First-principles data

HISS gives the (10-10) surface of BaCu4As2 [R-3m] (6.0 Å film) (remark: doubtful: it includes the strain energy of another functional's geometry) a surface energy γ of 0.99 J/m².
r²SCAN gives In3GaAl4N6P2 [Cm] a Ga–neighbour distance averaged over the 4 closest atoms of 2.124 Å and an In–neighbour distance averaged over the 4 closest atoms of 2.245 Å.
GGA-PBEsol predicts that a neutral O vacancy (site 4 of 7) in Cd3Zn4O7 [Cm] (28-atom cell, from the pure elements) has a ΔEf of 2.83 eV.
HISS gives Ir substituting for Ti in BaTiO3 [Amm2] (1 in 6) (remark: doubtful) a calculated width of the largest electronic gap close to EF of 2.294 eV. In the lab, undoped BaTiO3 (perovskite, P4mm) shows a band gap of 3.3 eV (approximate).